bare Pd(111) surface, C atom (in C2H5Zn; bonded to 2 H, C and Zn) of the adsorbed product of the step ZnEt2 → ZnEt* + Et*, surface coverage 0.95 nm⁻²; RPBE ΔSCF on r2SCAN+rVV10 geometries (remark: not checked against measurements; the product may have lower forms); core-level C 1s binding-energy shift (relative to C bonded to 2 H, C and Zn in gaseous ZnEt2, after adding the adsorbate-free surface's work function) -1.36 eV
gallium and gadolinium co-doped AlN, hexagonal BN-like polymorph with planarity enforced, 4.17% and 4.17% of cation sites respectively, zero external stress, random alloy modelled by one Al$_{44}$Ga$_{2}$Gd$_{2}$N$_{48}$ SQS; GGA-PBEsol (remark: not checked against measurements); energy relative to the wurtzite phase 207.4 meV per formula unit
breaking of the Si-N bond by HF$_{2}$⁻(aq) in SiN_x modeled as the cluster SiF$_{3}$-N(SiH$_{3}$)$_{2}$, associative attack at 1 molar etchant, with 4 more water molecules included explicitly; LC-ωPBE-D3(BJ)/SMD//B3LYP-D4 (remark: this method missed its lab check); relative Gibbs energy of the pre-reactive complex (25 °C, separated reactants as zero) 25.4 kJ mol⁻¹; Gibbs free energy change at 25 °C from the separated reactants to transition state 1 (Si-F bond-forming step) 28.1 kJ mol⁻¹; Gibbs free energy of the first intermediate (adduct) relative to the separated reactants at 25 °C -20.2 kJ mol⁻¹; Gibbs free energy of TS2 (Si–F bond formation with H transfer) relative to the separated reactants at 25 °C 12.4 kJ mol⁻¹; ΔG(IM2) relative to isolated reactants (adduct, T = 25 °C) -12.0 kJ mol⁻¹; free energy at 25 °C of the third activated complex (2 hydrogen transfers) with the separated reactants taken as zero -2.3 kJ mol⁻¹
A-La$_{2}$O$_{3}$, Sb-for-La substitution (SbLa), +1 charge state, S = 1/2, near-C3v symmetry; DD-PBE0 on HSE06 geometries (remark: this charge is never the stable one); net unpaired spin on all lanthanum atoms combined 0.02 electrons; net unpaired spin on all oxygen atoms combined 0.61 electrons; net unpaired spin on all antimony atoms combined 0.37 electrons
Al(CH3CH(CH2)CH3)I adsorbed on Al-terminated D023-ZrAl3(110); rev-vdW-DF2; smallest bond length between Al of the adsorbate and Zr of the surface 2.79 Å; shortest Al(adsorbate)–Al(surface) bond length 2.87 Å; smallest bond length between I of the adsorbate and Al of the surface 2.77 Å; intramolecular Al–C bond length of the adsorbed species 1.99 Å; maximum C–C bond distance in the adsorbate 1.54 Å; intramolecular Al–I bond length of the adsorbed species 2.85 Å
F-terminated m-HfO$_{2}$($\bar{1}$11) (18.3 F nm⁻²), reaction HfH2* + 2 F* → Hf vacancy + HfH2F2(g) at a top Hf atom (originally bonded to 6 F; already out on the surface, 6.3 Å from its lattice site), restructured surface, 1.31 nm² supercell; RPBE//r2SCAN+rVV10 (remark: not checked against measurements; includes a rearrangement of the surface; the surface has many rebuilt forms, and lower ones may exist; the surface is metastable, as it has a lower form); ΔE$_{des}$ of the etch product -0.10 eV
wurtzite AlN in P6$_{3}$mc, Os-for-Al substitution (OsAl), M$_{tot}$ = 3 μ_B at q = -2, M$_{tot}$ = 2 μ_B at q = -3; DD-r2SCAN; configuration coordinate displacement ΔQ for the -2/-3 transition 3.79 amu^½ Å; maximum atomic displacement between charge states -2 and -3 0.25 Å
amorphous SrTiO$_{3}$ network, reaction Ti-O + HCl → Ti-Cl + H-O of one molecule with one Ti-O bond, at one 1.78 Å bond picked for a low product, with the attacked Ti bonded to 4 O, and the leaving O to 1 Ti and 3 Sr at angles of 91°, 107° and 148° to the bond; r2SCAN+rVV10 (remark: a learned potential made the glass; other bonds change too; the molecule falls apart with no barrier; the attacked bond doesn't fully break; includes a lasting rearrangement of the glass); ΔE$_{ZPE}$ for the reaction (starting from the free gas and the empty glass) 0.16 eV
amorphous Ga2O3, Ga atom (neighbours O at 1.83, 1.83 and 1.85 Å; H at 1.60 Å; nearest metal Ga at 2.69 Å; 1.6 Å from the defect) at interstitial H (charge -1; as H on metal; nearest metals Ga at 1.6 Å, Ga at 2.0 Å, Ga at 3.1 Å, Ga at 3.6 Å and Ga at 3.6 Å); LAK ΔSCF on r2SCAN geometries (remark: not checked against measurements; a learned potential made the glass; usually not the lowest form at this charge; without the cell's charged background, about 0.2 eV higher per unit of positive charge); ΔE$_{B}$(Ga 2p) with respect to the pristine-film Ga average -0.53 eV
Rh(CH$_{2}$CHCH$_{2}$)(CO)$_{2}$* + O* → Rh(CH$_{2}$CHCH$_{2}$)(CO)* + CO$_{2}$* over Rh(111) at an O precoverage of 7.9 per nm², cell cross-section 1.01 nm^2; r2SCAN+rVV10//rev-vdW-DF2 (remark: the same calculation in rev-vdW-DF2 missed its lab check on clean surfaces' barriers; the layer rearranges into a higher form than its reference, and a lower one may exist; the search may have missed a lower arrangement of the layer; the slab's lower magnetic state isn't used); E$_{act}$ vs. separately adsorbed reactants 1.48 eV
Ta-site P in amorphous Ru$_{37}$Ta$_{37}$N$_{26}$, site-averaged; r²SCAN (remark: not checked against measurements; a learned potential made the glass; only 1 site gave a value; sites were chosen for an easy hop of the host's atom); attractive interaction energy with a neighbouring Ta vacancy (negative if repulsive) 0.05 eV; activation barrier for a jump into an adjacent vacant Ta site 1.57 eV
the reaction Al(CH3CH(CH2)CH3)Cl2* → AlCl2* + CH3CH(CH2)CH3* on Al/Ru-terminated RuAl(110); rev-vdW-DF2 (remark: this method puts whole depositions too far uphill); ΔE of reaction with adsorbates at infinite separation 0.10 eV